First-principles data

* WCrO6, ultrathin sheet, cell parameters taken from WMoO6: PBE (remark: doubtful) VBM depth below vacuum 8.55 eV